When trirutile WV2O6 is calculated with HSE (remark: doubtful), the calculated Eg is 1.4 eV.
When Li2HgSiS3Se (Cc) is calculated with SCAN0, the calculated Eg is 3.4 eV.